According to DFT (r2SCAN), NbW (space group Imma) has a lattice parameter along the a axis of 4.552 Å, a lattice parameter b of 4.562 Å, a lattice parameter c of 6.449 Å, a density ρ of 13.72 g/cc, a mean nearest-neighbour distance of 2.789 Å and a mean interatomic distance between tungsten and its 8 nearest neighbouring atoms of 2.791 Å.

According to DFT-LDA, tetragonal BeHg$_{2}$MgS$_{4}$ (space group I$\bar{4}$2m) has a volume per atom of 20.7 A^3/atom.

According to DFT (r2SCAN), cubic Ag$_{3}$Te$_{4}$V (space group P$\bar{4}$3m) (-1% biaxial strain in the (110) plane) has an E(ε) − E(0) of 0.635 meV/atom and an avg. in-plane stress (+ = tension) of -0.306 GPa.

According to DFT (PBEsol), rhombohedral MgO$_{8}$S$_{2}$Sr (space group R$\bar{3}$) has an elastic stiffness c33 of 77.53 GPa, an elastic stiffness c44 of 40.45 GPa, a Poisson's ratio (Voigt–Reuss–Hill average) of 0.241, a longitudinal sound speed in the polycrystalline material of 5.538 km s⁻¹, a S-wave velocity of the polycrystalline material of 3.236 km s⁻¹ and a Θ$_{D}$ (elastic) of 470.6 K.

At the hybrid DFT (HSE06) level, tetragonal AuGaZr$_{2}$ (space group I4/mmm) shows a heat of formation of -0.54 eV/atom.

According to r²SCAN+rVV10, tetragonal Al$_{3}$CuPd$_{2}$ (space group P4/mmm) has a heat of formation of -0.68 eV/atom.

According to DFT (r2SCAN), cubic BiInMg (space group F$\bar{4}$3m) (at 3 GPa) (remark: without LO-TO splitting) has a highest phonon wavenumber at q = 0 (without LO–TO splitting) of 155 1/cm.

According to WC, ZrGe (space group Cmcm) has a density of electronic states g(E) within roughly 0.2 eV on either side of the Fermi level of 0.356 states/eV per atom and an avg. Fermi velocity v$_{F}$ of 3.923 10⁵ m/s.